DFT results

crystal; case; functional; remark; log10 of the uptake rate on W(110) over that on SiO2 (150 °C); log10 of the uptake rate on W(110) over that on SiO2 (250 °C); log10 of the uptake rate on W(110) over that on SiO2 (350 °C)
bare tungsten(110) versus amorphous SiO2, OH coverage 4.1 nm⁻²; initial uptake of (tert-butylimido)tris(dimethylamido)tantalum with no inhibitor, precursor at 10 Pa; transition-state theory on optB88-vdW//r2SCAN+rVV10 (no better than guessing on published processes); "r2SCAN+rVV10 missed its lab check on sticking probabilities; first steps on ideal surfaces, not a film's selectivity; one patch of a glass that a learned potential made; the slab has a lower form; this approach missed its lab check on selectivity; uptake on W(110) may be too high"; 0.0; 0.0; 0.0